Simulation summary

When ordered Ge₀.₅Si₀.₅O₂(100) surface [Cmmm, #65] (12.1 Å film) is calculated with HSE06@PBE, the ionization energy is 9.4 eV.
We ran GGA-PBE on AlCu [C2/m] and found that its cell length a is 8.734 Å, its unit cell dimension b is 2.854 Å, its length of lattice vector c is 8.979 Å, its mass per unit volume is 5.475 g cm⁻³, its mean nearest-neighbor separation is 2.572 Å and its ∠(a, c) of the conventional cell is 101.1 degrees. When AlCu (body-centered orthorhombic) is measured, the density is 5.13 g/cm³.